First-principles data

r2SCAN+rVV10 run on CrTa2Re2O15 in C2 finished: magnetization M = 0.0 μ_B/atom
r²SCAN run on HfIrSi in Pnma finished: ρ = 14.07 g/cm3, energy relative to competing phases = -116 meV/atom, cohesive energy = 7.21 eV atom⁻¹, N(EF) = 0.58 per eV per atom
r²SCAN run on K2MgSiTe2S2 in P-421m finished: B0 = 22 GPa
r²SCAN run on TiW2Au in P4/nmm finished: ρ = 15.74 g/cm3, energy relative to competing phases = 8 meV/atom, cohesive energy = 6.25 eV atom⁻¹, N(EF) = 0.30 per eV per atom
r²SCAN run on La2ScPdGa in Cmmm finished: atomic volume = 26 Å^3/atom
r²SCAN run on BeAl2SiO6 in Cmcm finished: formation energy = -3.1 eV atom⁻¹
r2SCAN+rVV10 run on Cs3Pt2 in R-3 finished: shear modulus of elasticity = 5 GPa, modulus of elasticity in tension = 13 GPa
RPBE run on Pd5Cu2Si in Pbam, (201) surface, slab: large finished: RPBE adsorption energy of H = -0.22 eV, RPBE adsorption energy of S = -0.99 eV, difference in energy of adsorption (H minus S) at the GGA-RPBE level = 0.77 eV
r2SCAN+rVV10 run on Cs3O(PF6) in P4/mbm finished: formation energy = -2.6 eV atom⁻¹
r2SCAN+U run on Tl2Cr3O12 in P2_1/c finished: magnetization M = 0.0 μ_B/atom
HSE06 run on BiRuS in P21/c finished: calculated energy gap = 1.0 eV
HSE06 run on PbS3 in P2_1/m finished: calculated energy gap = 0.6 eV
PBEsol run on NaSr4O4F in I4/m finished: B0 = 76 GPa
r²SCAN run on CaIrO3 in R-3 finished: formation energy = -1.8 eV atom⁻¹
r²SCAN run on La4IrCu2Si3HCl in P3m1 finished: atomic volume = 21 Å^3/atom
DD-r2SCANH with spin-orbit coupling run on Mg3SeS2 in Immm finished: lowest direct band-to-band transition energy minus band gap in DD-r2SCANH = 0.03 eV